{"formula": "hexagonal InC", "sg": "P6_3/mmc, no. 194", "xc": "PW91", "volume [Å³/atom]": 16.5}